Formula & Case & Functional & Remark & Change in transition-state energy from the clean surface, with both energies relative to the gas [eV] \\
\hline
reaction Ir(C2H4)2(acac)* → Ir(C2H4)(acac)* + C2H4* on Ir(111) precovered with 7.4 Si per nm² & 1.61 nm² cell, acac: acetylacetonate & RPBE//rev-vdW-DF2 & the surface itself rearranges; the clean surface's value is doubtful; it binds differently on the clean surface & -1.11 \\